First-principles data

At the r2SCAN+D3(BJ) level, PtZr2HfTe8 (space group P3m1) shows a unit cell dimension a of 3.987 Å and a c of 25.60 Å.
According to r²SCAN, gallium incorporated on the tin sublattice (GaSn) (next to 4 S and 2 Se) in Sn2Pb4S3Se3 (space group Pmm2) (1 in 4) has a unit cell dimension a of 4.288 Å, a lattice constant b of 5.958 Å, a ⟨dNN⟩ (dopant site, 6-fold coordination) of 2.933 Å and a ΔV_atom/V_atom of -1.006 %.
According to r²SCAN, Ga2In4As3Sb3 (space group P1) has a unit cell dimension a of 4.383 Å, a lattice constant b of 8.782 Å and a c of 9.743 Å.
According to r²SCAN, VK2FCl4 (space group P4/mmm) has a unit cell dimension a of 7.262 Å and a c of 3.883 Å.
According to PBEsol, Al4RhEuGe2 (space group P4/mmm) has a unit cell dimension a of 4.178 Å, a c of 8.341 Å, a calculated density of 5.793 g/cm^3, an avg. NN distance rNN of 2.573 Å and a mean Ge–neighbor distance (5 nearest neighbors) of 2.582 Å.
According to r²SCAN, zinc incorporated on the nickel sublattice (ZnNi) in NiTiGe (space group P-62m) (16.7% Zn) has a unit cell dimension a of 6.240 Å, a c of 3.736 Å, a ⟨dNN⟩ (dopant site, 12-fold coordination) of 2.728 Å and a ΔV_atom/V_atom of 1.786 %.
According to r²SCAN, gallium incorporated on the iron sublattice (GaFe) (site 5 of 7) in NiPt2Co2Fe11 (space group Pmm2) (1 in 22) has a unit cell dimension a of 4.101 Å, a lattice constant b of 5.823 Å, a c of 8.269 Å, a ⟨dNN⟩ (dopant site, 14-fold coordination) of 2.703 Å and a ΔV_atom/V_atom of 0.281 %.
According to r²SCAN, CdAg2SiSe3Te (space group Cm) has a unit cell dimension a of 8.502 Å, a lattice constant b of 8.331 Å and a c of 7.382 Å.